Computed values

formula & space group & functional & bulk modulus [GPa] \\
\hline
Ge5Li3Mn5Ni5 & Pmmn & r²SCAN & 101 \\